DFT results

| Crystal | Case | Theory | Remark | ¹⁷O C_Q [MHz] |
|---|---|---|---|---|
| amorphous InGaZnO4 of low density (5.24 g/cm³) | O atom (bonded to 1 In and 2 Ga at 1.90 to 2.13 Å), defect-free, quenched sample 8 | HSE06 on r2SCAN geometries | such values missed their lab check; a learned potential made the glass | 6.33 |